Computed values

Within GGA-PBEsol, Y2La2O4TeSe (space group #38) (remark: without LO-TO splitting) is found to have a highest zone-center phonon frequency of 572 cm⁻¹.
V6CoPd (space group Pm-3) was studied in GGA-PBEsol (remark: without LO-TO splitting), where its highest zone-center phonon frequency equals 313 cm⁻¹.